Formula & Case & Theory & Remark & Energy of formation from the perovskites, 0.75 SrTiO3 + 0.25 CaHfO3 [meV per formula unit] \\
\hline
Ca/Hf co-doped SrTiO3 perovskite (2 Ca replacing Sr and 2 Hf replacing Ti per 8 f.u.) & one quasi-random cell, stress-free & GGA-PBEsol & not checked against measurements; the perovskite cell's tilts and polarity may come from its cation order & 96.3 \\